When a chromium atom occupying a titanium lattice site (Cr_Ti) (site 2 of 2) in HfTi2RuO8 in Pmmm (1 of 6 replaced) is calculated with DFT (r2SCAN) (remark: not the ground state), the N(E) within ~0.4 eV of E_F is 0.169 states/eV per atom, the spin polarization near E_F is -27.96 %, the net spin magnetic moment per cell is 9.966 μB and the largest local magnetic moment (spin contribution) is 2.564 μB.
When ZrSc3Co8Al4 in Pm-3m is calculated with DFT (r2SCAN), the N(E) within ~0.4 eV of E_F is 0.452 states/eV per atom, the Voigt–Reuss–Hill shear modulus is 79.78 GPa, the Hill-averaged Young's modulus is 201.5 GPa, the elastic tensor component C11 is 231.8 GPa, the elastic tensor component C12 is 96.67 GPa and the elastic tensor component C44 is 89.13 GPa.
We ran r2SCAN+SOC on La4P3F in Cmmm and found that its N(E) within ~0.4 eV of E_F is 0.404 states/eV per atom.
When Ti10Ga6N in P-31m is calculated with DFT (PBEsol), the N(E) within ~0.4 eV of E_F is 0.915 states/eV per atom, the Voigt–Reuss–Hill shear modulus is 72.69 GPa, the Hill-averaged Young's modulus is 185.0 GPa, the elastic tensor component C11 is 248.3 GPa, the elastic tensor component C12 is 105.9 GPa and the elastic tensor component C13 is 86.69 GPa.
When Co4W2Si3Ge in Amm2 is calculated with DFT-LDA, the N(E) within ~0.4 eV of E_F is 0.741 states/eV per atom and the Co2WSi2–Co2WGe2 mixing energy (I4/mmm endmembers as reference) is 2.498 meV/atom.
We ran rVV10 on a neutral hydrogen interstitial (H_i) in Nb2CN in P3m1 (32-site supercell) and found that its N(E) within ~0.4 eV of E_F is 0.371 states/eV per atom.
We ran GAM on a gallium atom occupying a gold lattice site (Ga_Au) (site 1 of 3) in Ca3Au4 in R-3 (1 of 16 replaced) and found that its N(E) within ~0.4 eV of E_F is 0.456 states/eV per atom.
We ran BEEF-vdW on a tantalum atom occupying a nickel lattice site (Ta_Ni) in L12 PtNi3 (1 of 24 replaced) and found that its N(E) within ~0.4 eV of E_F is 1.454 states/eV per atom, its spin polarization near E_F is -47.90 %, its net spin magnetic moment per cell is 14.9 μB and its largest local magnetic moment (spin contribution) is 0.692 μB.
We ran r2SCAN+rVV10 on Pb substituting for Sn in stannite Cu2MnSnSe4 in I-42m (1 in 4) and found that its N(E) within ~0.4 eV of E_F is 0.210 states/eV per atom, its spin polarization near E_F is 36.51 %, its net spin magnetic moment per cell is 19.11 μB and its largest local magnetic moment (spin contribution) is 4.370 μB.
When Co2Hf3Si4 in C2/m is calculated with DFT (PBEsol), the N(E) within ~0.4 eV of E_F is 0.563 states/eV per atom.
We ran DFT-LDA on neutral tantalum on the chromium site (Ta_Cr) in Ta2CrFe3 in R-3m (24-site supercell) and found that its N(E) within ~0.4 eV of E_F is 1.389 states/eV per atom, its spin polarization near E_F is -12.37 %, its net spin magnetic moment per cell is 8.555 μB and its largest local magnetic moment (spin contribution) is 0.914 μB.
We ran DFT (PBEsol) on Y6GaSn2 in P-62m and found that its N(E) within ~0.4 eV of E_F is 1.378 states/eV per atom.